Computed values

With r²SCAN+rVV10 with HSE06 band edges, we obtain for the Y2C(0001) [R-3m]/ZrO2(111) [Fm-3m] interface (remark: this method failed a lab check: a barrier's change between two metals on one substrate) an n-type Schottky barrier height of 0.36 eV and a p-type Schottky barrier height of 4.63 eV.